Simulation summary

Calculations on Cs₅H₃F₂ in C2/m with DFT (r2SCAN) yield a mean bond length between the Cs site and its 6 nearest neighbours of 3.102 Å.